Computed values

amorphous In-Ga oxide (In:Ga = 1:2), Ga atom (bonded to 4 O; 3.70 Å from the defect) at interstitial H (charge -1; as a hydroxyl; nearest metals Ga at 2.5 Å, In at 2.7 Å, Ga at 2.8 Å, Ga at 3.0 Å and In at 3.1 Å); HSE06 on r²SCAN geometries (remark: such values missed their lab check; a learned potential made the glass; metals trap two of the electrons, and in HSE06 such forms are almost never as stable as charge +1; the sign means little, as η is near 1); ⁷¹Ga NMR quadrupolar coupling parameter C_Q -24.9 MHz
Zr (P63/mmc, no. 194), substitutional Ca impurity; r2SCAN; atomic magnetic moment of calcium 0 Bohr magnetons; V_rel 6.7 Å³; shortest Ca-Zr interatomic distance 3.25 angstrom
monoclinic Ga2O3, complex of a S atom occupying an O lattice site and a C atom occupying an O lattice site, charge +1, spin 1/2, on the O site with 3 Ga at a mean 1.91 Å and the O site with 3 Ga at a mean 1.91 Å, about C1 symmetry, nucleus: Ga with 3 O at 1.82 to 1.88 Å and 1 C at 1.94 Å, 1.94 Å from the atom with the most spin; HSE06 (remark: this charge is never the stable one; the isotropic part lacks core polarization); ⁶⁹Ga isotropic hyperfine coupling -46.8 MHz; b(⁶⁹Ga) (axial hf term, A∥ = a + 2b) 7.08 MHz
zinc-blende BN, complex of a vacant N site and a Si atom occupying a B lattice site, charge -1, spin 1/2, about C1 symmetry, nucleus: Si with 3 N at 1.89 to 1.97 Å and 3 B at 2.00 to 2.14 Å, part of the defect, 2.14 Å from the atom with the most spin; PBEsol on HSE06 geometries (remark: the isotropic part lacks core polarization); isotropic hyperfine interaction with the ²⁹Si nucleus 8.70 MHz; axial component b of the ²⁹Si hyperfine tensor (A∥ = a + 2b) -29.0 MHz
amorphous Ga-Zn-O with Ga:Zn = 1:2, Zn atom (bonded to 4 O; 2.98 Å from the defect) at interstitial H (charge +1; as a hydroxyl; nearest metals Zn at 2.3 Å, Zn at 2.4 Å, Ga at 2.5 Å, Zn at 2.8 Å and Zn at 3.0 Å); r2SCAN (remark: such values missed their lab check; a learned potential made the glass; the sign means little, as η is near 1); nuclear quadrupole coupling constant C_Q of ⁶⁷Zn 26.0 MHz; electric-field-gradient (EFG) asymmetry η 0.90
B-Nb2O5, Ba atom occupying a Nb lattice site; HSE06; Ba–O nearest-neighbour bond length for charge +3 2.50 angstrom; distance of the Ba atom from the lattice site, charge +3 0.60 angstrom; Ba–O nearest-neighbour bond length for charge +1 2.44 angstrom; distance of the Ba atom from the lattice site, charge +1 0.63 angstrom; Ba–O nearest-neighbour bond length for charge 0 2.44 angstrom; distance of the Ba atom from the lattice site, charge 0 0.59 angstrom
amorphous mixed oxide of indium, gallium and zinc in the atomic proportions 5:1:6, O atom (bonded to 3 In and 1 Zn; 3.25 Å from the defect) at an O vacancy holding two H (charge +2; as one H on metal and a hydroxyl; the missing O was bonded to 1 In and 2 Zn; nearest metals Zn at 1.9 Å, Zn at 2.0 Å, In at 2.2 Å, Zn at 2.7 Å and Zn at 3.1 Å); LAK on r²SCAN geometries (remark: such values missed their lab check; a learned potential made the glass); C_Q(¹⁷O) 2.86 MHz
W (Im-3m), Au migration by the vacancy mechanism, path: the lowest for long-range travel, on W's site, paired with a vacancy of W; RPBE; migration energy barrier 1.80 eV
pristine TiN(100) surface, reaction SiH2(NHtBu)2 → SiH2(NHtBu)* + NHtBu* (dissociative adsorption), 1.16 nm² supercell; r²SCAN+rVV10 (remark: its electronic state is in doubt; the saddle may be that of another motion); d(Si–N) at the TS (bond cleaved) 3.53 angstrom; minimum possible magnitude of the imaginary frequency at the saddle point 93 1/cm
ZrO2 in the polar orthorhombic Pca2_1 structure with Se substituted on 3.12% of the anion sites, stress-free Zr32O62Se2 supercell, lowest-barrier unconstrained polarization reversal pathway found in 32 f.u.; LDA (remark: not checked against measurements); energy barrier for polarization reversal 24.1 meV per formula unit
gas-phase proton-transfer reaction SiF4 + H2O2 → SiF3OOH + HF; transition-state theory with Eckart tunneling on PW6B95-D3(BJ)//ωB97X-D3(BJ) (remark: the same calculation in ωB97M-V missed its lab check on rates); log10 k at 100 °C (high-pressure limit, k in cm³ molecule⁻¹ s⁻¹) -29.7; log10 k at 200 °C (high-pressure limit, k in cm³ molecule⁻¹ s⁻¹) -26.3; log10 k at 300 °C (high-pressure limit, k in cm³ molecule⁻¹ s⁻¹) -24.0; log10 k at 400 °C (high-pressure limit, k in cm³ molecule⁻¹ s⁻¹) -22.4
glassy GeSe2, one H2 molecule, bottleneck of one cell, d(center–nearest atom) = 2.21 Å in the unperturbed host, guest–host d_min = 2.72 Å for H···Se; PBE0-D3(BJ) on r²SCAN+rVV10 geometries (remark: not checked against measurements; a learned potential made the glass); bottleneck energy of the easiest permeation path through the glass, relative to the permeant in vacuum 0.24 eV; diffusion activation energy E_D (maximum along the most favourable pathway through the glass, measured from the most stable site) 0.39 eV
clean Si0.5Ge0.5(001)-2×1, strained to the lattice of Si (−2.0%), reaction SiH3CH3(g) → SiH2CH3* + H* (dissociative adsorption; SiH2CH3 goes to the Ge atom and H to the Si atom) at the two atoms of one dimer (bare Si and bare Ge), 2.36 nm² cell; HSE06-D3(BJ)//r²SCAN+rVV10 (remark: r2SCAN+rVV10 missed its lab check on barriers; one random arrangement of the alloy); surface reaction barrier from the adsorbed reactant, E_act 0.51 eV; saddle-point energy relative to the separated reactants -0.28 eV; activation energy of the reverse reaction 1.74 eV; energetic span δE, max(E_j − E_i) with state j after state i 0.51 eV
HfC (Fm-3m, no. 225), Sn atom occupying a Hf lattice site; RPBE on r²SCAN geometries (remark: not checked against measurements); defect formation energy of dissolved Sn, chemical potentials fixed by bulk Sn and bulk Hf 5.89 eV
adsorbate-free Co(0001), surface Co atom (bonded to 9 Co, and to O of the adsorbate; 0.1 Å above the adsorbate-free surface's top heavy atom; one of 3 alike) beside the adsorbed product of the step MoO2Cl2 → MoO2Cl* + Cl*, adsorbed at an areal density of 1.19/nm²; RPBE ΔSCF on r²SCAN+rVV10 geometries (remark: its lab check passed, but had no case like this; its calibration, in a metal, may not carry over; the product may have lower forms; about the mean of a spin-split line); Co 2p3/2 binding energy (referenced to the Fermi level, calibrated to one measured line) 778.11 eV
reaction Ru(Me-amd)2(CO)2* → Ru(CH3NC(CH3)NCH2)(Me-amd)(CO)2* + H* on Al-terminated RuAl(100) precovered with 4.3 C2H5 per nm², 1.61 nm² cell, Me-amd: N,N'-dimethylacetamidinate; harmonic transition-state theory on RPBE//rev-vdW-DF2 (remark: may be too fast, as any rise to the separated fragments isn't counted; the reactant is unbound in this method, so this means little); base-10 logarithm of the forward reaction rate constant in s⁻¹ at 200 °C -27.7; base-10 logarithm of the forward reaction rate constant in s⁻¹ at 300 °C -21.3; base-10 logarithm of the forward reaction rate constant in s⁻¹ at 400 °C -16.8
A-La2O3, complex of an Al atom occupying a La lattice site and an Al atom occupying a La lattice site, charge 0, Ci but nearly C2h symmetry, local vibrational mode: the 4th highest of 7; r2SCAN (remark: its lab check passed, but had no case like this); harmonic wavenumber ν̃ 686 1/cm
Pt (Fm-3m, no. 225), Pt-site Ta at the energy barrier top for 1/6[11-2] shear on (111); PBEsol on r²SCAN geometries (remark: not checked against measurements); segregation energy at the site closest to the fault plane (negative = bound) -0.066 eV; segregation energy at the lowest-energy site near the fault (negative = bound) -0.092 eV
gas-phase ligand exchange Nb((CH3)3CN)(N(CH3)2)3 + SiH2I2 → Nb((CH3)3CN)(N(CH3)2)2I + SiH2IN(CH3)2; r²SCAN-D4//ωB97X-D3(BJ) (remark: not checked against measurements); enthalpy of the singlet transition state for step 2 of 2 relative to the separated reactants at 298 K -34.8 kJ/mol
amorphous mixed oxide of indium, gallium and zinc in the atomic proportions 1:3:6, O atom (bonded to 2 Ga and 1 Zn; 3.01 Å from the defect) at an O vacancy (charge +2; the missing O was bonded to 2 Ga and 1 Zn; nearest metals Ga at 2.0 Å, Zn at 2.5 Å, Zn at 3.1 Å, Ga at 3.2 Å and Zn at 3.4 Å); r2SCAN (remark: such values missed their lab check; a learned potential made the glass; includes a lasting rearrangement of the glass); C_Q(¹⁷O) 4.31 MHz; electric-field-gradient (EFG) asymmetry η 0.72
HfO2 (Pca21), Zr on Hf's site next to a vacancy of O, charge -1, spin 1/2, on the O site with 4 Hf at a mean 2.18 Å, about C1 symmetry, nucleus: Hf with 7 O at 2.04 to 2.22 Å, 3.93 Å from the atom with the most spin; r²SCAN on HSE06 geometries (remark: hardly checked against measurements for such a metal; the electron may be partly the host's own; the orbital term is left out, and may be large; the isotropic part lacks core polarization); isotropic component of the ¹⁷⁷Hf hyperfine tensor 8.15 MHz; dipolar ¹⁷⁷Hf hyperfine coupling constant T (A∥ = a_iso + 2T) 0.36 MHz
amorphous mixed oxide of indium, gallium and zinc in the atomic proportions 3:1:1, O atom (neighbours Ga at 1.88 Å (which has 5 O), Zn at 1.95 Å (4 O), In at 2.11 Å (6 O); 2.21 Å from the defect) at an O vacancy (charge +2; the missing O was bonded to 1 In and 2 Ga; nearest metals Ga at 2.1 Å, Ga at 2.2 Å, In at 2.8 Å, In at 3.4 Å and In at 3.5 Å), smeared by 1 eV, energy axis anchored to the peak position measured for ZnO; LAK with a full core hole on r²SCAN geometries (remark: not checked against measurements; a learned potential made the glass); maximum cross-section σ_max of the 1st of 2 O K-edge absorption peaks 0.97 Mb; σ_abs at O K-edge peak 2 of 2 0.76 Mb
4H-SiC, complex of a Cl atom occupying a C lattice site and an Al atom occupying a Si lattice site, 4H polytype, charge +1, spin 1/2, on the hexagonal site of C and the hexagonal site of Si, about Cs symmetry, nucleus: Cl with 3 Si at 2.24 to 2.48 Å and 1 Al at 2.30 Å, part of the defect, 2.48 Å from the atom with the most spin; r²SCAN on HSE06 geometries; C_Q(³⁵Cl) 12.1 MHz; spin density integrated over the atom's Voronoi cell 0.020 electrons
an O vacancy near the interface of GeO2 on Ge(111), 0.6 Å into the amorphous GeO2 from interface 1, at a site bonded to 2 Ge, Fermi level at the VBM of Ge, against O2 molecules; HSE06 (remark: one site in one model; not checked against measurements); E_form(q = +1) 4.03 eV; E_form(q = 0) 2.74 eV; E_form(q = -1) 3.79 eV; E_form(q = -2) 4.88 eV
the aqueous cleavage of the Si-O bond of SiH(GeH3)2-OH (a cluster model of SiGe) by OH⁻, 3 further explicit waters, etchant at 1 mol/L, associative path; LC-ωPBE-D3(BJ)/SMD//B3LYP-D4 (remark: this method missed its lab check); reactant-complex free energy at 25 °C, referenced to the free reactants -13.4 kJ/mol; G_rel of the 1st TS (forming Si–O bond, 25 °C, zero at separated reactants) 41.9 kJ/mol; free energy of the adduct intermediate relative to the isolated reactants at 25 °C 14.2 kJ/mol; relative Gibbs energy of TS2 (Si-O cleavage and H transfer, 25 °C, separated reactants = 0) 45.0 kJ/mol; relative Gibbs energy of the post-reaction complex (25 °C, separated reactants as zero) -12.4 kJ/mol
elementary step *CH3CH2I → *CH2CH2I + *H on Rh(111) in the presence of 1.9 adsorbed MeCp per nm², supercell area of 1.57 nm²; r²SCAN+rVV10//rev-vdW-DF2 (remark: the same calculation in rev-vdW-DF2 missed its lab check on clean surfaces' barriers; any barrier to entering the layer is left out; only an estimate, as no saddle converged; the slab's lower magnetic state isn't used; a reactant or product has no intact minimum; further bonds break past the saddle); saddle-point energy with respect to the gaseous reactant -0.46 eV
NaCl-type MgO–CaO superlattice with (111) orientation, (m, n) = (2, 2) cation planes, stress σ = 0, SG R-3m, pc axes a ≤ b ≤ c; LDA (remark: the same calculation in r2SCAN+rVV10 missed its lab check); frequency of the soft mode polarized along a 310 1/cm; soft-mode wavenumber along b 310 1/cm; frequency of the c-polarised soft phonon 310 1/cm; soft-mode dielectric strength normalised to the sum over all polar phonons (E ∥ a) 0.24; fraction of the b-axis ionic permittivity due to the soft mode 0.24; relative weight of the soft mode in the phonon part of the permittivity (E ∥ c) 0.24
gas-phase oxygen transfer Cu(acac) + N2O → CuO(acac) + N2, acac: acetylacetonate; transition-state theory with Eckart tunneling on PW6B95-D3(BJ)//ωB97X-D3(BJ) (remark: the same calculation in ωB97M-V missed its lab check on rates; needs a change of spin, so may be far slower; a path in another spin may be far faster; a far lower saddle may exist); log10 of the high-pressure-limit rate constant (cm³ molecule⁻¹ s⁻¹) for the triplet pathway at 100 °C -30.4; log10 of the high-pressure-limit rate constant (cm³ molecule⁻¹ s⁻¹) for the triplet pathway at 200 °C -26.8; log10 of the high-pressure-limit rate constant (cm³ molecule⁻¹ s⁻¹) for the triplet pathway at 300 °C -24.4; log10 of the high-pressure-limit rate constant (cm³ molecule⁻¹ s⁻¹) for the triplet pathway at 400 °C -22.7
gaseous TeH, name: tellurium monohydride; binary-encounter-Bethe (BEB) theory on G0W0 levels//ωB97X-D3(BJ) (remark: not checked against measurements); position of the maximum in the electron ionisation cross-section 49 eV
pre-reactive complex for the protonolysis reaction TaCl5 + PH3 → Ta(PH2)Cl4 + HCl in the gas phase, in the singlet electronic state; PBE0-D3(BJ)//ωB97X-D3(BJ) (remark: not checked against measurements); enthalpy relative to the separated reactants at 298 K -67.2 kJ/mol
a-Al2O3-coated a-InGaZnO4, O atom (bonded to 2 Al at 1.77 to 1.79 Å and 1 In at 2.01 Å; bonded to the added In; 0.7 Å into the amorphous Al2O3 from the interface) at In on Al's site (charge 0; 1.4 Å into the amorphous Al2O3 from the interface) in a stack; PBEsol ΔSCF on HSE06 geometries (remark: atoms' shifts narrowly missed their lab check; one small model of the interface; includes a wider rearrangement of the stack; atoms move off their sites); O 1s core-level shift with respect to the mean binding energy in the interior of a-Al2O3 without the defect 0.03 eV; initial-state contribution to the O 1s core-level shift relative to the mean line position inside defect-free amorphous Al2O3 0.43 eV; final-state relaxation component of the oxygen 1s photoemission shift from the average line inside the amorphous Al2O3 before the defect is introduced -0.40 eV
gas-phase proton-transfer reaction ScHCl2 + H2 → ScH2Cl + HCl; collision-limit rate theory on CCSD(T)//ωB97X-D3(BJ) (remark: the same calculation in ωB97M-V missed its lab check on rates; no saddle was found, and the real rate may be far lower); log10 of an upper limit on the rate constant (cm³ molecule⁻¹ s⁻¹) at 100 °C in the high-pressure limit -38.9; log10 of an upper limit on the rate constant (cm³ molecule⁻¹ s⁻¹) at 200 °C in the high-pressure limit -32.4; log10 of an upper limit on the rate constant (cm³ molecule⁻¹ s⁻¹) at 300 °C in the high-pressure limit -28.1; log10 of an upper limit on the rate constant (cm³ molecule⁻¹ s⁻¹) at 400 °C in the high-pressure limit -25.1